Computed values

ZnIn₂SnAs₄ (I4̄2m, #121), hole carriers; r²SCAN+SOC (remark: The undoped crystal's own electrons and holes change the coefficient by 10 μV/K or more up to 10¹⁸ per cm³ at 300 K, up to 10¹⁹ at 600 K and up to 10¹⁹ at 900 K, and the second set's often at heavier doping and lower temperature too. Those values, of which some even have their sign reversed, hang on the gap, and on giving electrons and holes the same relaxation time. r2SCAN usually makes a gap too narrow. HSE06 gives these bands a gap of 0.49 eV); S (600 K, doping 1e+18 cm⁻³): -43 μV K⁻¹; S (600 K, doping 1e+19 cm⁻³): 302 μV K⁻¹; S (600 K, doping 1e+20 cm⁻³): 186 μV K⁻¹; S (600 K, doping 1e+21 cm⁻³): 76 μV K⁻¹
HgZnSe₂ (Cm, #8), negative charge carriers (e⁻); HSE06+SOC; S (600 K, doping 1e+18 cm⁻³): -268 μV K⁻¹; S (600 K, doping 1e+19 cm⁻³): -109 μV K⁻¹
Ba₃Bi₂O₆ (I4/mmm, #139), negative charge carriers (e⁻); HSE06+SOC; S (600 K, doping 1e+18 cm⁻³): -670 μV K⁻¹; S (600 K, doping 1e+19 cm⁻³): -472 μV K⁻¹; S (600 K, doping 1e+20 cm⁻³): -274 μV K⁻¹; S (600 K, doping 1e+21 cm⁻³): -80 μV K⁻¹
Ca₂InAlS₅ (Cmc2₁, #36), negative charge carriers (e⁻); r²SCAN+SOC; S (600 K, doping 1e+18 cm⁻³): -647 μV K⁻¹; S (600 K, doping 1e+19 cm⁻³): -448 μV K⁻¹; S (600 K, doping 1e+20 cm⁻³): -253 μV K⁻¹; S (600 K, doping 1e+21 cm⁻³): -84 μV K⁻¹
Ba₂GeO₂S₂ (P2₁/m, #11), negative charge carriers (e⁻); HSE06+SOC; S (600 K, doping 1e+18 cm⁻³): -534 μV K⁻¹; S (600 K, doping 1e+19 cm⁻³): -338 μV K⁻¹; S (600 K, doping 1e+20 cm⁻³): -158 μV K⁻¹; S (600 K, doping 1e+21 cm⁻³): -62 μV K⁻¹
SrSnF₆ (Fm3̄m, #225), negative charge carriers (e⁻); HSE06+SOC; S (600 K, doping 1e+18 cm⁻³): -534 μV K⁻¹; S (600 K, doping 1e+19 cm⁻³): -337 μV K⁻¹; S (600 K, doping 1e+20 cm⁻³): -155 μV K⁻¹; S (600 K, doping 1e+21 cm⁻³): -42 μV K⁻¹
ErAgSi (P-62m), holes; HSE06 hybrid DFT; S (600 K, doping 1e+18 cm⁻³): -19 μV K⁻¹; S (600 K, doping 1e+19 cm⁻³): -19 μV K⁻¹; S (600 K, doping 1e+20 cm⁻³): -13 μV K⁻¹; S (600 K, doping 1e+21 cm⁻³): 49 μV K⁻¹
HgInPSe (R3m), electrons; r²SCAN+SOC (remark: The undoped crystal's own electrons and holes change the coefficient by 10 μV/K or more up to 10¹⁸ per cm³ at 600 K and up to 10¹⁸ at 900 K, and the second set's often at heavier doping and lower temperature too. Those values hang on the gap, and on giving electrons and holes the same relaxation time. r2SCAN usually makes a gap too narrow. HSE06 gives these bands a gap of 0.55 eV); S (600 K, doping 1e+18 cm⁻³): -157 μV K⁻¹; S (600 K, doping 1e+19 cm⁻³): -81 μV K⁻¹
calcite CaCO₃, negative charge carriers (e⁻); HSE06+SOC; S (600 K, doping 1e+18 cm⁻³): -742 μV K⁻¹; S (600 K, doping 1e+19 cm⁻³): -543 μV K⁻¹; S (600 K, doping 1e+20 cm⁻³): -348 μV K⁻¹; S (600 K, doping 1e+21 cm⁻³): -175 μV K⁻¹
BaBiSe₂F (P4/nmm, #129), negative charge carriers (e⁻); HSE06+SOC; S (600 K, doping 1e+18 cm⁻³): -428 μV K⁻¹; S (600 K, doping 1e+19 cm⁻³): -325 μV K⁻¹; S (600 K, doping 1e+20 cm⁻³): -134 μV K⁻¹; S (600 K, doping 1e+21 cm⁻³): -42 μV K⁻¹
TcP₃ (Pnma, #62), negative charge carriers (e⁻); r²SCAN+SOC (remark: The undoped crystal's own electrons and holes change the coefficient by 10 μV/K or more up to 10¹⁹ per cm³ at 600 K and up to 10²⁰ at 900 K, and the second set's often at heavier doping and lower temperature too. Those values hang on the gap, and on giving electrons and holes the same relaxation time. r2SCAN usually makes a gap too narrow. HSE06 gives these bands a gap of 0.90 eV); S (600 K, doping 1e+18 cm⁻³): -154 μV K⁻¹; S (600 K, doping 1e+19 cm⁻³): -487 μV K⁻¹; S (600 K, doping 1e+20 cm⁻³): -353 μV K⁻¹; S (600 K, doping 1e+21 cm⁻³): -173 μV K⁻¹
TeO₂ (C2/c, #15), hole carriers; r²SCAN+SOC; S (600 K, doping 1e+18 cm⁻³): 627 μV K⁻¹; S (600 K, doping 1e+19 cm⁻³): 429 μV K⁻¹; S (600 K, doping 1e+20 cm⁻³): 238 μV K⁻¹; S (600 K, doping 1e+21 cm⁻³): 91 μV K⁻¹